DFT results

According to RPBE//rev-vdW-DF2, CHCHCHCC adsorbed on Si-terminated NbSi2(10-12) (remark: the same calculation in rev-vdW-DF2 missed its lab check) has a formation energy referenced to gas-phase CH₄ and H₂ of 6.82 eV.
According to optB88-vdW//rev-vdW-DF2, OH adsorbed on (112)-oriented, Si-terminated tetragonal MoSi₂ after prior adsorption of 14.5 O atoms/nm² (periodic surface cell of 1.24 square nanometres) (remark: the same calculation in rev-vdW-DF2 missed its lab check on clean surfaces; the surface itself rearranges; the layer rearranges into a lower form than its reference; the layer has a lower arrangement that the search missed; may include a further rebuilding of the surface) has a formation energy referenced to gas-phase H₂O and H₂ of -1.18 eV and a ΔΔE_ads vs. clean surface (positive = weaker binding) of 0.22 eV.
At the optB88-vdW//rev-vdW-DF2 level, CH₃CHC on Al-terminated Al₃Ta(110) (remark: the same calculation in rev-vdW-DF2 missed its lab check) shows a formation energy referenced to gas-phase CH₄ and H₂ of 2.90 eV.
At the r2SCAN+rVV10//rev-vdW-DF2 level, SiHOC(CH₃)(CHC(CH₃)(O))/Cu(111) (remark: the same calculation in rev-vdW-DF2 missed its lab check) shows an E_f (vs. CH₄(g), H₂O(g), SiH₄(g), H₂(g)) of 4.70 eV.
At the r2SCAN level, the H2O/2OH defect from one additional water molecule in amorphous In-Ga-Zn-O (cation composition 2:1:2) (at a site beside a void where it rests at charge 0 as two hydroxyls, with O bonded to In at 2.11 Å, In at 2.22 Å, and O bonded to Ga at 1.85 Å, In at 2.16 Å, Fermi level at the conduction band minimum, against water vapour) (remark: a learned potential made the glass; not checked against measurements, and a related check on crystals missed; without dispersion; one site in one model) shows a formation energy in charge state 0 of -1.00 eV.
At the HISS level, interstitial O in amorphous In-Ga-Zn oxide (In:Ga:Zn = 10:1:1) (at a site where it rests at charge 0 as a peroxide ion, with O bonded to In at 2.23 Å, In at 2.25 Å, and O bonded to Zn at 1.97 Å, In at 2.26 Å, In at 2.41 Å, Fermi level at the conduction band minimum, against ½O2) (remark: a learned potential made the glass; not checked against measurements, and a related check on crystals missed; one site in one model) shows a formation energy in charge state 0 of 0.83 eV and a formation energy in charge state -2 of -0.72 eV.
At the r2SCAN+rVV10//rev-vdW-DF2 level, CCC adsorbed on Ir(211) (remark: the same calculation in rev-vdW-DF2 missed its lab check) shows a formation energy referenced to gas-phase CH₄ and H₂ of 4.79 eV.
At the HISS level, one added water molecule (whole or as two hydroxyls) in amorphous In-Zn oxide (In:Zn = 5:1) (mean over sites beside voids, Fermi level at the conduction band minimum, against water vapour) (remark: a learned potential made the glass; not checked against measurements, and a related check on crystals missed; without dispersion) shows a formation energy (charge 0, as two hydroxyls) of -1.42 eV and a formation energy (charge 0, as a whole molecule) of -0.57 eV.